Calculated properties

- rhombohedral cesium monoxide (Cs2O) in R-3m, rhombohedral, (11-20) face, 10.7 Å slab: r²SCAN (remark: doubtful: it includes the strain energy of another functional's geometry) surface energy 0.21 J/m²
- monoclinic In3AlO6 in Cm, monoclinic: LAK (remark: doubtful: it includes the strain energy of another functional's geometry) energy of formation -2.19 eV per atom